Computed values

Hf3N (P63/mmc) | DFT-r2SCAN | formation energy: -0.97 eV/atom
cubic BaHfO6SnSr (#216), (1 0 0) surface plane | DFT-r2SCAN | surface energy: 1.24 J/m2
trigonal Ag2Ca3P4Zn2 (#164) | r2SCAN+rVV10 | calculated band gap: 0.00 eV
tetragonal Be4CdTe5 (#119) | G0W0@r2SCAN | calculated band gap by G0W0: 2.92 eV